RPBE//rev-vdW-DF2 run on the reaction SiH3CH3* → CH3* + SiH3* on Co/Si-terminated CoSi(100) precovered with 3.2 Me-amd per nm², 1.56 nm² cell, Me-amd: N,N'-dimethylacetamidinate (remark: the layer has a lower arrangement that the search missed; the clean surface was searched harder than the layer; the clean surface's cell may differ in width; the clean surface's value is doubtful) finished: ΔEa,app (covered − clean), with gas-phase reference states = 1.90 eV
optB88-vdW//rev-vdW-DF2 run on elementary step Ni(CH2CHCH2)2* → Ni(CH2CHCH2)(CH2CHCH)* + H* on NiSi(111) (Ni/Si termination, CH2CHCH2 precoverage 1.7 nm⁻²), 1.16 nm² cell (remark: the same calculation in rev-vdW-DF2 missed its lab check on clean surfaces' barriers; the layer rearranges into a higher form than its reference, and a lower one may exist; it binds differently on the clean surface) finished: ΔEa,app (covered − clean), with gas-phase reference states = 0.67 eV
RPBE//rev-vdW-DF2 run on surface reaction CH3OH(ads) → CH2OH(ads) + H(ads) on Mo(110) precovered with 2.3 ethylcyclopentadienyl groups per nm², 1.75 nm² cell (remark: it binds differently on the clean surface; the clean surface's cell may differ in width) finished: ΔEa,app (covered − clean), with gas-phase reference states = 0.63 eV
RPBE//rev-vdW-DF2 run on dissociation of SiHCl3* into SiCl3* and H* on the Si-terminated C54 TiSi2(111) surface precovered with 10.3 Cl atoms/nm², 1.36 nm² cell (remark: the layer has a lower arrangement that the search missed; the barrier may be too high, as the path starts above the reactants' lowest state; the surface itself rearranges; counts from the reactant's rearranged layer; the top may be too high, as its layer is in a higher form than the reactant's; may include a further rebuilding of the surface; a lower path, on which other bonds change too, may exist; the clean surface's value is doubtful) finished: ΔEa,app (covered − clean), with gas-phase reference states = 1.58 eV